Simulation summary

DD-r2SCAN gives a substitutional nickel impurity at the zirconium site in baddeleyite (ZrO2) (in its lowest form at each charge) (remark: the supercell may bias an open shell's anisotropy; not checked against measurements) a lowest principal value of the force dipole tensor at defect charge q = -1, Fermi level at the top of the valence band (positive when it dilates the crystal) of -10.2 eV, an elastic dipole tensor, middle principal component, q = -1, E_F at VBM, positive if the defect expands the lattice of -1.4 eV and a largest principal elastic dipole component, q = -1, Fermi level referenced to and set at the VBM (positive sign for lattice dilation) of 0.3 eV. HSE06 predicts that the nitrogen–carbon complex (N(O)–C(O)) in monoclinic Ga2O3 (in its lowest form at each charge) (remark: not checked against measurements) has a lowest principal value of the force dipole tensor at defect charge q = +3, Fermi level at the top of the valence band (positive when it dilates the crystal) of 2.9 eV, an elastic dipole tensor, middle principal component, q = +3, E_F at VBM, positive if the defect expands the lattice of 15.4 eV and a largest principal elastic dipole component, q = +3, Fermi level referenced to and set at the VBM (positive sign for lattice dilation) of 20.7 eV. HSE06 gives Ti on Hf's site next to interstitial O in HfO2 in Pca21 (in its lowest form at each charge) (remark: not checked against measurements) a lowest principal value of the force dipole tensor at defect charge q = +2, Fermi level at the top of the valence band (positive when it dilates the crystal) of -4.2 eV, an elastic dipole tensor, middle principal component, q = +2, E_F at VBM, positive if the defect expands the lattice of 0.5 eV and a largest principal elastic dipole component, q = +2, Fermi level referenced to and set at the VBM (positive sign for lattice dilation) of 15.3 eV. HSE06 gives the hydrogen–silicon complex (H(i)–Si(Al)) in zincblende AlAs (in its lowest form at each charge) (remark: the pair may not be bound; not checked against measurements) a lowest principal value of the force dipole tensor at defect charge q = +2, Fermi level at the top of the valence band (positive when it dilates the crystal) of 2.1 eV, an elastic dipole tensor, middle principal component, q = +2, E_F at VBM, positive if the defect expands the lattice of 2.2 eV and a largest principal elastic dipole component, q = +2, Fermi level referenced to and set at the VBM (positive sign for lattice dilation) of 5.8 eV. HSE06 gives a substitutional carbon impurity at the oxygen site in rutile SnO2 (in its lowest form at each charge) (remark: not checked against measurements) a lowest principal value of the force dipole tensor at defect charge q = +2, Fermi level at the top of the valence band (positive when it dilates the crystal) of 1.1 eV, an elastic dipole tensor, middle principal component, q = +2, E_F at VBM, positive if the defect expands the lattice of 8.0 eV and a largest principal elastic dipole component, q = +2, Fermi level referenced to and set at the VBM (positive sign for lattice dilation) of 20.9 eV. r2SCAN predicts that a substitutional iridium impurity at the aluminum site in wurtzite AlN in P63mc, #186 (in its lowest form at each charge) (remark: not checked against measurements) has a lowest eigenvalue of the elastic dipole tensor in charge state 0 (positive for lattice expansion) of 1.4 eV, a P_2 (q = 0), elastic dipole tensor eigenvalue with P_1 ≤ P_2 ≤ P_3 (positive for expansion) of 11.2 eV and a largest eigenvalue of the defect force-dipole tensor at charge 0 (positive when the defect expands the lattice) of 11.2 eV. DD-r2SCAN gives Mn on Ti's site in anatase TiO2 in I41/amd (in its lowest form at each charge) (remark: the supercell may bias an open shell's anisotropy; not checked against measurements) a lowest principal value of the force dipole tensor at defect charge q = -1, Fermi level at the top of the valence band (positive when it dilates the crystal) of -1.0 eV, an elastic dipole tensor, middle principal component, q = -1, E_F at VBM, positive if the defect expands the lattice of 6.0 eV and a largest principal elastic dipole component, q = -1, Fermi level referenced to and set at the VBM (positive sign for lattice dilation) of 6.0 eV. r2SCAN predicts that a native silicon interstitial in β-Si3N4 (in its lowest form at each charge) (remark: the supercell may bias an open shell's anisotropy; not checked against measurements) has a lowest principal value of the force dipole tensor at defect charge q = +1, Fermi level at the top of the valence band (positive when it dilates the crystal) of 0.3 eV, an elastic dipole tensor, middle principal component, q = +1, E_F at VBM, positive if the defect expands the lattice of 10.4 eV and a largest principal elastic dipole component, q = +1, Fermi level referenced to and set at the VBM (positive sign for lattice dilation) of 10.4 eV. RPBE predicts that magnesium at a substitutional site in α-Ti (remark: the same calculation in PBEsol missed its lab check) has a lowest eigenvalue of the elastic dipole tensor (positive for lattice expansion) of 1.6 eV, a second-largest principal component of the elastic dipole tensor (positive if the defect expands the lattice) of 1.6 eV and an elastic dipole tensor, max. principal value (> 0 for expansion) of 2.7 eV. PBEsol predicts that a substitutional scandium impurity at the cobalt site in FeSi-type CoSi (remark: not checked against measurements) has a lowest eigenvalue of the elastic dipole tensor (positive for lattice expansion) of 17.9 eV, a second-largest principal component of the elastic dipole tensor (positive if the defect expands the lattice) of 17.9 eV and an elastic dipole tensor, max. principal value (> 0 for expansion) of 23.3 eV. r2SCAN gives the arsenic–aluminum complex (As(C)–Al(C)) in C in Fd-3m, #227 (in its lowest form at each charge) (remark: the pair may not be bound) a lowest principal value of the force dipole tensor at defect charge q = +1, Fermi level at the top of the valence band (positive when it dilates the crystal) of 30.6 eV, an elastic dipole tensor, middle principal component, q = +1, E_F at VBM, positive if the defect expands the lattice of 65.1 eV and a largest principal elastic dipole component, q = +1, Fermi level referenced to and set at the VBM (positive sign for lattice dilation) of 65.1 eV. r2SCAN gives interstitial Mn in CuAu-I ordered InGaAs2 in P-4m2 (an ordered alloy, in the lowest form on its migration path) (remark: not checked against measurements) a lowest principal value of the force dipole tensor at defect charge q = +2, Fermi level at the top of the valence band (positive when it dilates the crystal) of 5.1 eV, an elastic dipole tensor, middle principal component, q = +2, E_F at VBM, positive if the defect expands the lattice of 9.4 eV and a largest principal elastic dipole component, q = +2, Fermi level referenced to and set at the VBM (positive sign for lattice dilation) of 9.4 eV. HSE06 gives a native silicon interstitial in 4H-SiC in P63mc, #186 (in its lowest form at each charge) (remark: not checked against measurements) a lowest principal value of the force dipole tensor at defect charge q = -2, Fermi level at the top of the valence band (positive when it dilates the crystal) of 17.2 eV, an elastic dipole tensor, middle principal component, q = -2, E_F at VBM, positive if the defect expands the lattice of 28.1 eV and a largest principal elastic dipole component, q = -2, Fermi level referenced to and set at the VBM (positive sign for lattice dilation) of 46.9 eV. PBEsol gives C on O's site next to a vacancy of O in MgO in Fm-3m (in the lowest form on its migration path) (remark: the supercell may bias an open shell's anisotropy; not checked against measurements) a lowest eigenvalue of the elastic dipole tensor in charge state 0 (positive for lattice expansion) of 7.4 eV, a P_2 (q = 0), elastic dipole tensor eigenvalue with P_1 ≤ P_2 ≤ P_3 (positive for expansion) of 7.6 eV and a largest eigenvalue of the defect force-dipole tensor at charge 0 (positive when the defect expands the lattice) of 13.6 eV. HSEsol gives the vacancy–tungsten complex (V(Zn)–W(In)) in InGaZnO4 in P2/m, #10 (with its cations ordered, in its lowest form at each charge) (remark: the supercell may bias an open shell's anisotropy; not checked against measurements) a lowest principal value of the force dipole tensor at defect charge q = +2, Fermi level at the top of the valence band (positive when it dilates the crystal) of -10.8 eV, an elastic dipole tensor, middle principal component, q = +2, E_F at VBM, positive if the defect expands the lattice of -1.2 eV and a largest principal elastic dipole component, q = +2, Fermi level referenced to and set at the VBM (positive sign for lattice dilation) of 7.7 eV. r2SCAN predicts that a substitutional nickel impurity at the indium site in bixbyite In2O3 in Ia-3, #206 (in its lowest form at each charge) (remark: not checked against measurements) has a lowest principal value of the force dipole tensor at defect charge q = +1, Fermi level at the top of the valence band (positive when it dilates the crystal) of -13.9 eV, an elastic dipole tensor, middle principal component, q = +1, E_F at VBM, positive if the defect expands the lattice of -13.9 eV and a largest principal elastic dipole component, q = +1, Fermi level referenced to and set at the VBM (positive sign for lattice dilation) of -10.6 eV.